Task: estimate the LAK on r²SCAN geometries result for an O atom (bonded to 2 In and 2 Ga; 3.60 Å from the defect) at interstitial H (charge -1; as H on metal; nearest metals Zn at 1.7 Å, In at 2.1 Å, Zn at 2.9 Å, Ga at 3.0 Å and In at 3.2 Å) in amorphous InGaZnO4 (remark: such values missed their lab check; a learned potential made the glass; usually not the lowest form at this charge; includes a lasting rearrangement of the glass).
Answer: ¹⁷O C_Q -2.53 MHz